{"formula": "monoclinic Mg2Zn2Al3", "sg": "C2/m", "xc": "r²SCAN", "density of electronic states at ε_F [per eV per atom]": 0.33}
{"formula": "rhombohedral Na2PbV2O7", "sg": "R32", "xc": "r²SCAN", "m*_DOS (electrons) [m0]": 12, "effective density of states in the conduction band at room temperature [cm^-3]": 9.8e+20, "energy of the next conduction band above the lowest one [eV]": 0.00, "m_h* [m0]": 4.1, "valence-band density-of-states effective mass [m0]": 3.8, "VB effective density of states at room temperature [cm^-3]": 1.9e+20}
{"formula": "rhombohedral Y3Fe6Co2Ni", "sg": "R-3m", "xc": "r²SCAN", "remark": "metallic, and in good metals electrons carry most of the heat", "B/G ratio": 2.01, "longitudinal sound velocity v_L [km/s]": 5.20, "shear wave velocity [km/s]": 2.84, "mean sound velocity v_m [km/s]": 3.17, "θ_D [K]": 378, "lower limit of lattice thermal conductivity [W/mK]": 0.97}
{"formula": "tetragonal Sr2Pt4Al3Ge", "sg": "P-4m2", "xc": "r²SCAN", "absolute value of eQV_zz/h at the germanium nucleus [MHz]": 11.7, "position of the highest-frequency peak in the germanium NQR spectrum [MHz]": 1.95}